First-principles data

compound; symmetry; theory; average volume per atom [A^3/atom]
ordered Cd₀.₅Hg₀.₂₅Zn₀.₂₅S; No. 8; DFT-PBEsol; 23.4